First-principles data

r2SCAN meta-GGA gives the $\mathrm{H_{i}}$–$\mathrm{O_{i}}$ complex in monoclinic HfO$_{2}$ (total magnetization (μB): 1 for q = 0, 0 for q = -1) (remark: one charge is never the lowest (negative U); such barriers missed their lab check, and real ones can be far lower) an E$_{b}$,n (classical, CC diagram, q = 0 before capture) of 0.61 eV.
DD-r2SCAN gives the $\mathrm{As_{Si}}$–$\mathrm{Cl_{i}}$ complex in c-Si (total magnetization (μB): 0 for q = +2, 1 for q = +1) (remark: one charge is never the lowest (negative U); the pair isn't bound at some charges; from an extrapolated curve; such barriers missed their lab check, and real ones can be far lower) an E$_{b}$,p (classical, CC diagram, q = +1 before capture) of 0.06 eV.
HSE06 hybrid DFT predicts that Pb on Zn's site in zinc-blende ZnSe in F-43m (net spin 1 μB at charge +1 and 0 μB at charge 0) (remark: from an extrapolated curve; such barriers missed their lab check, and real ones can be far lower) has an E$_{b}$,n (classical, CC diagram, q = +1 before capture) of 0.93 eV.
DD-r2SCAN gives the $\mathrm{C_{O}}$–$\mathrm{V_{O}}$ complex in sapphire (Al$_{2}$O$_{3}$) (total magnetization (μB): 0 for q = 0, 1 for q = -1) (remark: a lower electronic state was found; such barriers missed their lab check, and real ones can be far lower) an E$_{b}$,n (classical, CC diagram, q = 0 before capture) of 1.19 eV and an activation barrier for capture of an electron at charge 0, Marcus model of 1.15 eV.
DD-r2SCAN gives the $\mathrm{C_{Si}}$–$\mathrm{Hf_{Si}}$ complex in beta-Si$_{3}$N$_{4}$ in P6$_{3}$/m, hexagonal (total magnetization (μB): 0 for q = -2, 1 for q = -3) (remark: it has rearranged away from the named sites; from an extrapolated curve; such barriers missed their lab check, and real ones can be far lower) an E$_{b}$,n (classical, CC diagram, q = -2 before capture) of 0.26 eV.
HISS predicts that $\mathrm{Co_{Sn}}$ in cassiterite (SnO$_{2}$) (total magnetization (μB): 2 for q = +1, 1 for q = 0) (remark: the spin is unsure; a lower electronic state was found; from an extrapolated curve; such barriers missed their lab check, and real ones can be far lower) has an E$_{b}$,n (classical, CC diagram, q = +1 before capture) of 0.77 eV.
HSE06 hybrid DFT gives Cd on Ga's site next to Cd on Ga's site in wurtzite GaN in P63mc (net spin 2 μB at charge 0 and 1 μB at charge -1) (remark: from an extrapolated curve; such barriers missed their lab check, and real ones can be far lower) an E$_{b}$,p (classical, CC diagram, q = -1 before capture) of 0.03 eV and an activation barrier for capture of a hole at charge -1, Marcus model of 0.01 eV.
HISS gives Co on Ti's site in rutile TiO2 in P42/mnm (net spin 3 μB at charge +2 and 2 μB at charge +1) (remark: the same atoms are lower as another defect; one charge is never the lowest (negative U); depends on the cell's size; from an extrapolated curve; such barriers missed their lab check, and real ones can be far lower) an E$_{b}$,n (classical, CC diagram, q = +2 before capture) of 0.90 eV and an activation barrier for capture of an electron at charge +2, Marcus model of 0.52 eV.